Simulation summary

When Zn substituting for Au in Y6AuAg5 in P2/m (1 in 4) is calculated with PBEsol, the substitutional energy is 1.07 eV.
When Co3PtCu3(11-20) in R3m (d_slab = 5.1 Å) is calculated with EAM (force field), the E_surf is 2.15 J/m^2.
When Ba3CaMg(001) in Cmcm (d_slab = 6.2 Å) is calculated with r²SCAN, the work function is 2.38 eV.
We ran r²SCAN on Mo4Cr in I4/m and found that its cell length a is 6.923 Å and its c lattice constant is 3.098 Å.
We ran r²SCAN on a neutral S vacancy (V_S) (site 2 of 4) in TaTi2SnS8 in C2/m (relative to the pure elements, supercell of 24 atoms) (remark: doubtful: it includes the strain energy of another functional's geometry) and found that its E_f is 2.71 eV.
When Sb substituting for Te in Cd2HgSe2Te in P3m1 (1 in 4) is calculated with rSCAN (remark: doubtful: the moment doesn't fit the electron count, so bands are partly filled on this k-mesh), the net spin magnetic moment per cell is 0.556 μ_B and the largest on-site spin moment is 0.101 μ_B.
When Si incorporated on the C sublattice (Si_C) in Sc2CF2 in P-3m1 (25% Si substitution) is calculated with HSE06+D3, the cell length a is 3.458 Å, the c lattice constant is 6.149 Å, the mean dopant–neighbour distance over the 6 closest atoms is 2.498 Å and the per-atom volume change ΔV/V_0 is 0.951 %.
When C incorporated on the N sublattice (C_N) (site 7 of 7) in Ga4Al3N7 in R3m (4.76% C substitution) is calculated with vdW-DF-cx, the theoretical gap between the highest occupied and lowest unoccupied levels is 0.000 eV.
When ScPdGa(11-20) in P-6m2 (d_slab = 10.9 Å) is calculated with HSEsol, the work function is 4.42 eV.
When MoRuAl4 in Cmmm is calculated with WC, the electronic density of states near the Fermi level (within about 0.2 eV) is 0.900 states/eV per atom.
We ran r²SCAN on HfAu5(100) in C2/m (d_slab = 8.8 Å) and found that its electronic density of states near the Fermi level (within about 0.2 eV) is 0.432 states/eV per atom.
We ran r²SCAN on InGaLu2O6 in C2/m and found that its m_e* is 0.31 m0.
When a thin (11-20)-oriented layer of NbInS2 (ca. 8 Å thick) is calculated with HSE06, the work function is 4.06 eV.
When Mn substituting for Ni in MgNi2P2 in I4/mmm (1 in 10) is calculated with LDA (remark: doubtful: it includes the strain energy of another functional's geometry), the substitutional energy is 0.00 eV.
When ScTi2Sb in Cmcm is calculated with HSE06, the theoretical band gap is 0.00 eV.
When A15 Ta3Si in Pm-3n is calculated with PBEsol, the V/N is 16.3 A^3/atom.